r²SCAN predicts that an O atom (bonded to 1 In and 2 Ga; 3.45 Å from the defect) at an O vacancy (charge 0; the missing O was bonded to 3 In and 1 Zn; nearest metals Zn at 1.6 Å, In at 2.0 Å, In at 2.3 Å, In at 2.5 Å and Zn at 3.0 Å) in amorphous InGaZnO4 (remark: not checked against measurements; a learned potential made the glass; with the core hole its sign may differ) has an initial-state O 1s binding-energy shift (relative to its element's mean in the defect-free film) of -0.28 eV and an initial-state O 1s binding-energy shift (relative to the same atom without the defect) of 0.00 eV.